Simulation summary

- gaseous Zr(OMe)⁺, triplet, cation of: methoxozirconium: ωB97M-V//ωB97X-D3(BJ) (remark: the singlet is spin-contaminated, so the true gap is probably about twice this) ΔE_elec(singlet − triplet) 0.17 eV